DFT results

crystal; symmetry; system; theory; remark; conduction band minimum below the vacuum level [eV]
CsPrS2; R-3m; (11-20) surface, 4.2 Å film; HSE06; doubtful: this k-mesh is coarse for a metal; 1.4